Computed values

wurtzite AlN, O_N-Ge_Al complex, charge +1, spin 1/2, about Cs symmetry, nucleus: Al with 4 N at 1.87 to 1.90 Å, 3.09 Å from the atom with the most spin, mean of 2 alike; PBEsol on HSE06 geometries (remark: this charge is never the stable one; the sign means little, as η is near 1); ²⁷Al nuclear quadrupole coupling constant (NQCC) -2.98 MHz
sapphire (Al2O3), Rh_i, charge +1, spin 1, about S6 symmetry, nucleus: Al with 6 O at 1.85 to 1.97 Å, 6.61 Å from the atom with the most spin, mean of 6 alike; PBEsol on HSE06 geometries; ²⁷Al nuclear quadrupole coupling constant (NQCC) 2.02 MHz; spin density integrated over the atom's Voronoi cell 0.001 electrons
alpha-quartz GeO2, H_i-Al_Ge complex, charge +1, spin 1/2, about C1 symmetry, nucleus: Al with 4 O at 1.69 to 1.82 Å, part of the defect, 1.82 Å from the atom with the most spin; DD-PBE0 on HSE06 geometries (remark: HSE06, which gave the structure, may spread the hole too far); ²⁷Al nuclear quadrupole coupling constant (NQCC) -16.6 MHz; spin density integrated over the atom's Voronoi cell -0.012 electrons
cubic C (Fd-3m), N_C-Al_C complex, charge +1, spin 1/2, about Cs symmetry, nucleus: Al with 1 N at 1.76 Å and 3 C at 1.76 to 1.80 Å, part of the defect, 1.79 Å from the atom with the most spin; PBEsol on HSE06 geometries (remark: probably depends on the cell's size); ²⁷Al nuclear quadrupole coupling constant (NQCC) -15.2 MHz; spin density integrated over the atom's Voronoi cell 0.043 electrons
ordered Hf0.5Zr0.5O2 (Pc), Ti_Hf-Al_Hf complex, polar orthorhombic phase, Hf and Zr in alternate (001) planes, charge 0, spin 1/2, about C1 symmetry, nucleus: Al with 6 O at 1.87 to 2.02 Å, part of the defect, 1.87 Å from the atom with the most spin; HSE06 (remark: a lower, rearranged state exists); ²⁷Al nuclear quadrupole coupling constant (NQCC) -5.17 MHz; electric field gradient asymmetry parameter 0.64; spin density integrated over the atom's Voronoi cell -0.010 electrons; site-projected net spin of s character (PAW sphere) -0.004 electrons; atomic p spin population ρ_p (PAW sphere) -0.005 electrons; d-orbital spin population in the atom's PAW sphere -0.001 electrons